First-principles data

DFT-r2SCAN predicts that LiCaSb in P63mc has an E$_{form}$ of -1.08 eV atom⁻¹.